Compound & System & Functional & Remark & QCC C_Q for In-115 [MHz] \\
\hline
amorphous InGaZnO4 with a low mass density of 5.53 g cm⁻³ & In atom (bonded to 5 O and 1 H; to 5 O without the defect; 2.02 Å from the defect) at interstitial H (charge -1; as H on metal; nearest metals In at 1.9 Å, In at 2.0 Å, Zn at 2.2 Å, Ga at 3.2 Å and Zn at 3.3 Å) & HSE06 on r2SCAN geometries & such values missed their lab check, which had only other elements; a learned potential made the glass; usually not the lowest form at this charge & -174 \\